Simulation summary

[DFT (LDA)] Ni5Ti [Cmmm, orthorhombic], uniaxial strain ∥ [001]: -3%: DOS near EF (about ±0.2 eV) = 0.979 states/eV per atom, strain energy Es = 5.047 meV per atom, applied uniaxial stress (σ > 0 for tension) = -4.917 GPa
[PET-OMAD-S (machine-learned potential)] GaCs2Cl5 [I4mm, tetragonal]: cell volume per atom = 33.3 Å^3/atom
[DFT-r2SCAN] Pt3Mo [Pmmn, orthorhombic], (100)-plane biaxial strain: +1.6%, cell clamped out of plane: DOS near EF (about ±0.2 eV) = 0.696 states/eV per atom, strain energy Es = 15.56 meV per atom, mean in-plane normal stress in the tension-positive convention = 9.694 GPa
[HSE12s] MoZrSi [P-62m, hexagonal]: calculated bandgap = 0.00 eV
[GAM] Pt2PdBaO6 [Cmmm, orthorhombic]: DOS near EF (about ±0.2 eV) = 0.360 states/eV per atom, GH = 52.03 GPa, Hill Young's modulus EH = 138.5 GPa, polycrystalline Poisson's ratio ν (Hill average) = 0.331, longitudinal sound velocity vl (polycrystalline) = 4.819 km s⁻¹, vt (polycrystal) = 2.423 km s⁻¹
[DFT-PBEsol] vanadium phosphide (VP) [I41md, tetragonal]: minimum optical phonon frequency ω_min at the Γ point (imaginary modes negative) = 233.3 cm^-1
[r²SCAN+D3(BJ)] PtSn2S4Se2 [C2/m, monoclinic], under biaxial strain of +1% in the (100) plane: cell volume per atom = 22.9 Å^3/atom
[DFT-r2SCAN] Ga4CaP4S [R3m, rhombohedral]: minimum optical phonon frequency ω_min at the Γ point (imaginary modes negative) = -29.77 cm^-1, mean high-frequency relative permittivity = 8.280, static refractive index n(0) averaged over directions = 2.877
[DFT-r2SCAN] Ag2CdGeTe4 [I-4]: cell volume per atom = 32.3 Å^3/atom
[DFT-HSE06] RbSrBiBr6 [P312]: enthalpy of formation = -1.63 eV per atom
[DFT-HSE06] Hg2CdMgSe4 [I-42m, tetragonal], uniaxial strain ∥ [100]: +1.6%: cell volume per atom = 28.6 Å^3/atom
[DFT-r2SCAN] Heusler Rh2MnGe [Fm-3m, cubic]: magnetization M = 1.26 Bohr magnetons per atom; vs observed: saturation moment per atom = 1.07 μB (L2_1)
[DFT-HSE06] HfCu2MgTe4 [I-42m, tetragonal], (001)-plane biaxial strain: -3%, cell clamped out of plane: calculated lowest direct band-gap energy E_dir = 1.699 eV
[DFT (LDA)] Ca4RbKCs2Sb4 [I4mm, tetragonal]: longitudinal sound velocity vl (polycrystalline) = 3.011 km s⁻¹, vt (polycrystal) = 1.572 km s⁻¹, Debye characteristic temperature from elastic data = 155.2 K
[DFT-r2SCAN] Zn3HgSe2Te2 [P3m1, trigonal], uniaxial strain ∥ [11-20]: +3% (remark: doubtful: the gap is so narrow that the bands may be crossed or inverted): calculated bandgap = 0.08 eV
[MACE-MPA-0 (machine-learned potential)] InRbSe [Cmcm, orthorhombic], uniaxial strain ∥ [010]: -1%: strain energy Es = 0.329 meV per atom, applied uniaxial stress (σ > 0 for tension) = -0.296 GPa
[DFT-HSE06] MoW2Ta2N5 [P3m1, trigonal] (remark: without LO-TO splitting): highest optical phonon frequency at Γ = 586 cm^-1
[r²SCAN+SOC] AuPtRhZr [Pmmm, orthorhombic]: enthalpy of formation = -0.85 eV per atom
[DFT-PBEsol] NiRuSrO6 [P312, trigonal]: magnetization M = 0.22 Bohr magnetons per atom
[DFT-PBEsol] Cu2BeMgF8 [P-1, triclinic]: cell volume per atom = 10.2 Å^3/atom
[DFT-PBEsol] PbZrCaSrO6 [R3, rhombohedral], uniaxial strain ∥ [1-100]: +0.8%: calculated lowest direct band-gap energy E_dir = 2.528 eV
[DFT-HSE06] AuNb2C [R-3m, rhombohedral]: minimum optical phonon frequency ω_min at the Γ point (imaginary modes negative) = 75.54 cm^-1
[DFT-PBEsol] NaCdTeI [R3m]: cell volume per atom = 31.0 Å^3/atom
[DFT-r2SCAN] YSc2In3N6 [P3m1]: enthalpy of formation = -0.99 eV per atom